Computed values

4H-silicon carbide, Sn_Si, 4H polytype, hexagonal (h) Si site, neutral / DFT (PBEsol) (remark: from a small supercell, whose images affect the defect strongly) / separation between the tin atom and each of its 3 nearest carbon atoms: 2.08 Å / force constant k of the Sn–C stretch (3 nearest C atoms): 12.7 eV/Å² / 4th shortest Sn–C interatomic distance: 2.09 Å / Sn–C stretching force constant for the 4th nearest C atom: 11.7 eV/Å²